{"formula": "silicon nitride (Si₃N₄)", "sg": "P6₃/m", "case": "β-Si₃N₄-type lattice, compressed along [21̄1̄0], other strains unconstrained", "xc": "DFT-r2SCAN", "remark": "the structure may change to another form before the highest stress", "interatomic distance of the most elongated Si-N neighbor pair at 25.5% strain in compression [angstrom]": 1.793}
{"formula": "reaction Ru(dmbd)* → Ru(CH3C(CH)C(CH2)CH3)* + H* on Ru(10-11)", "case": "dmbd: 2,3-dimethylbutadiene", "xc": "harmonic transition-state theory on rev-vdW-DF2", "remark": "this method missed its lab check on barriers", "log₁₀ of the forward rate constant kf (s⁻¹) at 200 °C": 9.0, "log₁₀ of the forward rate constant kf (s⁻¹) at 300 °C": 9.7, "log₁₀ of the forward rate constant kf (s⁻¹) at 400 °C": 10.2, "300 °C reverse rate constant per site at unit coverages, log10(k/s⁻¹)": 5.3}
{"formula": "rutile-type TiO₂–SiO₂ superlattice with (001) interfaces", "case": "1 and 3 cation planes in turn, stress-free, space group Cmmm, the ideal rutile cell's axes a ≤ b", "xc": "r²SCAN+rVV10", "remark": "not checked against measurements", "cell parameter a [angstrom]": 4.278, "b-axis lattice constant [angstrom]": 4.278, "lattice parameter c [angstrom]": 2.751, "cell volume divided by the number of formula units [Å^3]": 25.18, "largest departure of a unit-cell angle from 90° [degrees]": 1.0}
{"formula": "InGaZnO₄ (amorphous, low density, 5.24 g/cm³)", "case": "Ga atom (neighbours O at 1.84, 1.85, 1.89 and 1.97 Å; nearest metal In at 3.06 Å; 1.76 Å from the defect) at an O vacancy (charge +1; the missing O was bonded to 2 Ga and 1 Zn; nearest metals Ga at 1.8 Å, Ga at 1.8 Å, Zn at 2.2 Å, Ga at 3.2 Å and In at 3.4 Å)", "xc": "LAK on r²SCAN geometries", "remark": "a learned potential made the glass; this form is never the stable one in HSE06", "s-orbital spin population in the atom's PAW sphere [electrons]": 0.016, "p spin population ρp inside the atom's PAW sphere [electrons]": 0.023, "on-site d spin population (PAW sphere) [electrons]": 0.011}
{"formula": "stepped 4H-SiC(0001̄) surface with bilayer steps, H-terminated except at the reaction site", "case": "reaction PH3(g) → PH2* + H* (dissociative adsorption; PH2 goes to the Si atom and H to the C atom) at an atom of a step's edge and a top atom bonded to it (bare Si and bare C), lateral cell area of 2.62 nm²", "xc": "RPBE//r²SCAN+rVV10", "remark": "not checked against measurements", "ΔE_ads before reaction (negative if bound) [eV]": -0.13, "product energy referenced to the separated reactants [eV]": -2.16}
{"formula": "amorphous In₂O₃", "case": "In atom (bonded to 6 O; 2.88 Å from the defect) at interstitial H (charge +1; as a hydroxyl; nearest metals In at 2.9 Å, In at 2.9 Å, In at 2.9 Å, In at 3.1 Å and In at 3.1 Å)", "xc": "HSE06 on r²SCAN geometries", "remark": "such values missed their lab check, which had only other elements; a learned potential made the glass", "¹¹⁵In quadrupolar coupling constant C_Q [MHz]": -210}
{"formula": "gaseous CoF2(NH2)", "case": "name: amidodifluorocobalt", "xc": "r²SCAN-D4//ωB97X-D3(BJ)", "Eel(S = 1) − Eel(S = 2) [eV]": 0.39}
{"formula": "alpha-germanium", "case": "substitutional tantalum (TaGe), 1 × 10^20 defects per cm^3, each with charge -1 and 2 unpaired electrons, no phonon scattering by free carriers", "xc": "HSE06 (partly with r²SCAN force constants) + T-matrix and Boltzmann transport", "remark": "the same calculation in r2SCAN missed its lab check on dopants that give free carriers; leaves out scattering by the defect's spin or reorientation; from a small supercell, whose images affect the defect strongly", "relative decrease in lattice thermal conductivity κL at room temperature [%]": 46, "extra thermal resistivity at room temperature [m K/kW]": 13}
{"formula": "nitrogen segregated at the Ir(111)∥Ti(0001) coincidence interface", "case": "1 solute per 1.02 nm², 16:13 surface unit cell match, twist angle 13.9°, Ti strain 2.7% and 2.7%", "xc": "DFT-r2SCAN", "remark": "not checked against measurements; an idealized interface, with no sites tried inside the Ti; the interface's composition is only metastable; a lower structure may exist", "ΔE_seg for the lowest-energy segregation site, bulk Ir interstitial reference (negative = attractive) [eV]": -5.04}
{"formula": "addition reaction MoO₂Cl₂ + SiH₄ → MoH(O)(SiH₃O)Cl₂ in the gas phase", "xc": "transition-state theory with Eckart tunneling on CCSD(T)//ωB97X-D3(BJ)", "remark": "not checked against measurements; may be far slower at low pressure; its basis overbinds saddles with such heavy atoms, so the barrier is probably too low", "log10(k∞/cm³ molecule⁻¹ s⁻¹) at 100 °C": -26.6, "log10(k∞/cm³ molecule⁻¹ s⁻¹) at 200 °C": -23.8, "log10(k∞/cm³ molecule⁻¹ s⁻¹) at 300 °C": -21.9, "log10(k∞/cm³ molecule⁻¹ s⁻¹) at 400 °C": -20.6}
{"formula": "gas-phase reaction GeMe3(acac) → GeMe2(acac) + Me", "case": "acac: acetylacetonato", "xc": "PBE0-D3(BJ)", "Ge-C bond length to the leaving ligand in the reactant [angstrom]": 1.949, "summed Wiberg-Mayer bond order to the departing ligand": 0.88, "relaxed force constant of the bond that breaks [N/m]": 255, "net charge on the dissociating ligand in the undissociated reactant from Bader analysis [e]": -0.40, "non-ZPE-corrected dissociation energy to fragments in their unrelaxed geometries [kJ mol⁻¹]": 377}
{"formula": "bare Cu(111) slab", "case": "surface Cu atom (bonded to 9 Cu, and to C of the adsorbate; 0.1 Å above the adsorbate-free surface's top heavy atom) beside intact adsorbed CF3, surface coverage 1.14 nm⁻²", "xc": "r²SCAN on r²SCAN+rVV10 geometries", "atoms-in-molecules (AIM) charge on Cu in the ground state [e]": 0.10, "QTAIM charge of Cu in the presence of the core hole, including the hole's charge [e]": 0.59}
{"formula": "decomposition of adsorbed CH₃C to adsorbed CH₂C and adsorbed H on silicon-terminated TiSi(210) (indexed with b < c < a)", "xc": "r²SCAN+rVV10//rev-vdW-DF2", "remark": "not checked against measurements", "reaction energy at infinite separation of the adsorbed species [eV]": 0.39}
{"formula": "Al2 Ni6 Y3", "sg": "Im3̄m", "case": "structure optimized with r2SCAN", "xc": "DFT-r2SCAN", "ballistic conductance per unit area across the (001) plane [×10¹⁵ S/m²]": 0.275, "ballistic conductance per unit area across the (110) plane [×10¹⁵ S/m²]": 0.279, "ballistic conductance per unit area across the (111) plane [×10¹⁵ S/m²]": 0.282}
{"formula": "the gas-phase ion-pair formation e⁻ + BMeEt → BEt⁺ (rearranged) + CH3⁻ + e⁻", "xc": "r²SCAN-D4//ωB97X-D3(BJ)", "remark": "not checked against measurements", "0 K thermochemical limit for the reaction [eV]": 11.59}
{"formula": "hydroxylated m-ZrO₂(1̄11) surface (4.5 bridging OH/nm²)", "case": "reaction O-H* + hexyne → O-(hexyne·H)* (hexyne = 3-hexyne), slab cell with a surface area of 1.33 nm²", "xc": "HSE06-D3(BJ)//r²SCAN+rVV10", "remark": "r2SCAN+rVV10 missed its lab check on barriers; a lower path may exist", "activation energy Ea referenced to the adsorbed state [eV]": 1.24, "TS energy relative to separated reactants [eV]": 0.29}